Simulation summary

At the r2SCAN level, wurtzite beryllium oxide (P6_3mc, no. 186) ([11-20] axis strained by +2%, remaining dimensions unchanged) shows a mean distance to the closest neighbouring atom of 1.651 Å, a shortest Be–X distance (X in the first shell) of 1.651 Å and a largest Be–ligand distance in the first coordination shell of 1.662 Å.
According to TM, AgPt3 (P-6m2, no. 187) has a N(E) within ~0.2 eV of EF of 1.081 states/eV per atom and a Fermi velocity averaged over the Fermi surface of 4.287 10⁵ m/s.
According to LDA, Be3HgTe4 (P-43m, no. 215) ((110) biaxial strain, ε = -1.5%) has a lowest Γ-point phonon frequency excluding acoustic modes (imaginary reported as negative) of 51.38 1/cm.
According to HSE06, Ca2O3S3 (C2, no. 5) has a theoretical band gap of 1.93 eV.
At the PBEsol level, BeHgS2 (P-4m2) shows a C13 of 65.05 GPa, a C33 of 119.8 GPa, a C44 of 39.61 GPa, a Voigt-Reuss-Hill Poisson ratio ν_VRH of 0.322, a longitudinal acoustic velocity (polycrystalline average) of 4.443 km/s and a S-wave velocity of the polycrystalline material of 2.275 km/s.
At the MACE-MPA-0 (machine-learned potential) level, STeZr2 (Pmc2_1, no. 26) shows an elastic Debye temperature θD of 308.7 K.
At the PBEsol+DMFT level, C3Cr2Ti2 (C2/m, no. 12) shows a maximum PM-phase persistent d-shell moment of 0.288 Bohr magnetons, a maximum instantaneous local moment of a d shell of 1.888 Bohr magnetons and an effective mass enhancement of 1.257.
According to CHGNet 0.3.0 (machine-learned potential), AsMnOSc (P4/nmm, no. 129) ((001) biaxial strain, ε = -0.5%) has a lowest Γ-point phonon frequency excluding acoustic modes (imaginary reported as negative) of -43.15 1/cm.
At the PBEsol level, rhombohedral perovskite LAO ((10-10) biaxial strain, ε = +0.8%) shows a strain-induced change in total energy of 0.757 meV per atom and an average of the two in-plane principal stresses (tension taken as positive) of 2.277 GPa.
According to SevenNet-0 (machine-learned potential), MoTaZn4 (F-43m, no. 216) has a lowest Γ-point phonon frequency excluding acoustic modes (imaginary reported as negative) of 12.20 1/cm.
At the vdW-DF2 level, gold difluoride (Cmce, no. 64) (-2% strain applied along the [001] axis) (remark: doubtful: the differences between the cells may be largely numerical noise or rounding) shows a lowest Γ-point phonon frequency excluding acoustic modes (imaginary reported as negative) of 71.25 1/cm.
At the PBEsol level, AuFrS (Cmcm, no. 63) shows a theoretical band gap of 1.57 eV.
According to PET-OMAD-S (machine-learned potential), molybdenum dinitride (P6_3/mmc, no. 194) ([11-20] axis strained by +2.4%, remaining dimensions unchanged) has a strain-induced change in total energy of 7.720 meV per atom and a longitudinal stress in uniaxial tension (+) or compression (−) of 10.87 GPa.
According to r2SCAN, ZrCuGa5 (P4/mmm) has a N(E) within ~0.2 eV of EF of 0.343 states/eV per atom.
According to r2SCAN, InIr2Ti (I4/mmm, no. 139) has a N(E) within ~0.2 eV of EF of 0.266 states/eV per atom, a Fermi velocity averaged over the Fermi surface of 7.375 10⁵ m/s, an intraband plasma energy for polarisation parallel to the c axis of 8.035 eV and a (ρλ)_c of 5.910 10⁻¹⁶ Ω m².
At the HSE06 level, HfN2Sc (R-3m, no. 166) (remark: without LO-TO splitting) shows a highest-frequency Γ mode without LO–TO splitting of 600 1/cm.